Calculated properties

| Compound | System | Functional | Remark | Result |
|---|---|---|---|---|
| zinc-blende ZnS | defect pair of the H interstitial and the H interstitial, charge 0, D2d symmetry, local vibrational mode: the 2nd highest of 4, mainly a rattling of the whole H2 molecule, 2-fold degenerate | PBEsol at r²SCAN's lattice | - | harmonic wavenumber (64-site cell, one k-point) 737 cm-1 |
| cyclo[CH₂CH₂CH₂CH₂CH₂]* -> cyclo[CH₂CH₂CH₂CH₂CH]* + H* on Si-terminated Mo₅Si₃(110) | - | RPBE//rev-vdW-DF2 | the reactant is unbound in this method, so this means little | activation barrier from the adsorbed reactant 1.48 eV |
| the reaction Rh(acac)3* → Rh(acac)2* + acac* on Rh(111) precovered with 5.7 CO per nm² | 1.57 nm² cell, acac: acetylacetonate | harmonic transition-state theory on r²SCAN+rVV10//rev-vdW-DF2 | the same calculation in rev-vdW-DF2 missed its lab check on clean surfaces' barriers; the saddle has no imaginary mode on a rigid slab; DFT didn't follow the whole path; the slab's lower magnetic state isn't used; may be too fast, as any rise to the separated fragments isn't counted | log10 of the forward rate constant in s⁻¹ (200 °C) -2.4; log10 of the forward rate constant in s⁻¹ (300 °C) 0.3; log10 of the forward rate constant in s⁻¹ (400 °C) 2.3 |
| low-density a-InGaZnO₄ model with ρ = 4.75 g·cm⁻³ | O atom (neighbours Ga at 1.80 Å (which has 4 O), Ga at 1.86 Å (4 O), Ga at 2.27 Å (4 O); 2.59 Å from the defect) at an O vacancy (charge 0; the missing O was bonded to 2 In and 1 Ga; nearest metals Ga at 1.4 Å, In at 2.0 Å, In at 2.0 Å, Ga at 3.1 Å and Zn at 3.1 Å) | r²SCAN with half a core hole | such values missed their lab check; a learned potential made the glass | shift of the onset of the O K-edge absorption (relative to the same atom without the defect) -1.51 eV; shift of the centroid of the O K-edge absorption (relative to the same atom without the defect) -0.53 eV |
| amorphous oxide of Ga and Zn in the atomic ratio 1:1 | O atom (bonded to 2 Ga and 2 Zn; 3.00 Å from the defect) at an O vacancy (charge 0; the missing O was bonded to 2 Ga and 1 Zn; nearest metals Zn at 1.4 Å, Ga at 1.7 Å, Ga at 3.0 Å, Ga at 3.1 Å and Ga at 3.4 Å) | LAK on r²SCAN geometries | such values missed their lab check; a learned potential made the glass | quadrupole coupling C_Q of ¹⁷O 2.63 MHz |
| zircon-type ZrSiO₄ | In atom occupying a Si lattice site | G0W0 from r²SCAN + r²SCAN relaxation energies | the carriers may be the host's own; a charge may not be stable; the host's gap may be too narrow; the carriers probably lie mostly on the host's atoms; not converged with the cell's size; not checked against measurements | transition level above valence band (+3/+2) 0.59 eV |
| HF/anatase-TiO₂(001) (coverage 1.6 nm⁻², clean starting surface) | cell area 1.28 nm² | rev-vdW-DF2//r²SCAN+rVV10 | a rebuilt layer, which a real surface needn't reach; the starting surface has a lower form | shift of the vacuum level from the unmodified surface (against the potential deep in the slab) 0.75 eV |
| β-silicon nitride | defect pair of an Al atom occupying a Si lattice site and a B atom occupying a Si lattice site, charge -1, spin 1/2, about Cs symmetry, nucleus: Si with 4 N at 1.71 to 1.78 Å, 1.78 Å from the atom with the most spin | HSE06 hybrid DFT | the isotropic part lacks core polarization | principal ²⁹Si hyperfine value (smallest in size) 28.9 MHz; principal ²⁹Si hyperfine value (middle in size) 30.1 MHz; principal ²⁹Si hyperfine value (largest in size) 30.7 MHz |